DFT results

Crystal, Space group, Method, Formation energy [eV/atom], measured
rhenium telluride (ReTe₃), I4mm, r2SCAN+rVV10, 0.0, -
tetragonal BaCN₂, -, r2SCAN, -0.9, BaCN2 (phase not stated): formation enthalpy = -63.6 kcal/mol (298 K)
lithium gallium aluminum oxide (LiGa₂Al₃O₈), P4₃32, r2SCAN, -2.8, -
BaSiP2, I-42d, r2SCAN, -0.8, -
CsS₂Se₃Ta₃Te, Amm2, r2SCAN, -1.1, -
Ba₂Sn₂Bi intermetallic, Cmmm, r2SCAN+rVV10, -0.8, -
ScHfAu2N, P3m1, r2SCAN, -1.1, -
Fe₁₂Rh₁₆Ga₃ intermetallic, Fm3̄m, r2SCAN, -0.3, -
iridium aluminum silicide (Ir₅Al₄Si₂), P3̄m1, r2SCAN, -0.9, -
Ba2Ag2Te3, R-3m, r2SCAN, -1.2, -
Ca2Zn2As2Te, R-3m, HSE06+D3, -1.1, -
HfSn₂ intermetallic, Fddd, r2SCAN+rVV10, -0.3, -
AlIrPdSiTe₂, P2₁/c, r2SCAN+rVV10, -0.5, -
CuO₁₆S₂Sb₆, P1̄, r2SCAN+U+rVV10, -1.5, -
CoMnSnF6, R3, HSE06, -2.5, -
iron chromium oxide (Fe₂CrO₄), Imma, r2SCAN+U, -1.9, -